Q: What does BLYP give for the (110) face of tetragonal Cd2SeTe (#122) (8.9 Å thick)?
A: The ionization energy is 5.33 eV.

Task: estimate the HISS result for the (100) surface of AgHg2AlS4 (I-42m) (8.6 Å film).
Answer: ionization energy 7.33 eV

Q: What does r2SCAN give for the (010) face of orthorhombic Ti2N2S (#36) (8.9 Å thick)?
A: The ionization energy is 5.79 eV.

Q: What does r2SCAN give for a neutral Cl vacancy (next to 1 Cd and 2 Mg) in a sheet of MgCd2Cl6 (27-atom cell) (remark: doubtful)?
A: The ionization energy is 5.34 eV.

Q: What does vdW-DF3-opt2 give for the (100) face of monoclinic KAuBr3 (#12) (21.5 Å thick)?
A: The ionization energy is 5.79 eV.

Q: What does r²SCAN+rVV10 give for the (11-20) surface of CsAuF6 (R-3m) (16.1 Å film)?
A: The ionization energy is 9.16 eV.

Q: What does r2SCAN give for the (010) face of monoclinic InGaS2Se (#8) (7.6 Å thick)?
A: The ionization energy is 6.47 eV.

Q: What does HISS give for the (100) face of tetragonal Cd3Hg2S4Se (#119) (8.3 Å thick)?
A: The ionization energy is 6.40 eV.

Q: What does HSE06 give for the (11-20) face of rhombohedral Sc2Te3 (#148) (3.5 Å thick)?
A: The ionization energy is 5.49 eV.

Task: estimate the vdW-DF2 result for the (11-20) face of rhombohedral BeCd2ZnS4 (#160) (9.6 Å thick).
Answer: ionization energy 6.30 eV

Task: estimate the PBEsol result for the (001) surface of Y2Sc2CSn2 (I4/mmm) (15.5 Å film).
Answer: ionization energy 2.84 eV

Q: What does HSE06 give for the (010) face of sigma-Ni2P2O7 (#14) (14.7 Å thick) (remark: not the ground state)?
A: The ionization energy is 8.22 eV.

Task: estimate the HSEsol result for the (010) surface of CdZnO2 (Pna21) (10.3 Å film).
Answer: ionization energy 6.68 eV

Q: What does HISS give for the (110) face of cubic RbKNaSb (#216) (8.6 Å thick)?
A: The ionization energy is 2.40 eV.

Task: estimate the BEEF-vdW result for the (110) face of monoclinic In2BiO5 (#15) (10.0 Å thick) (remark: doubtful: the cells may differ in a second way, such as a distortion that only some of them made, so their differences needn't come from the stated change).
Answer: ionization energy 6.94 eV

Q: What does PBEsol give for the (100) face of orthorhombic Ga2AsSb (#31) (6.2 Å thick)?
A: The ionization energy is 4.83 eV.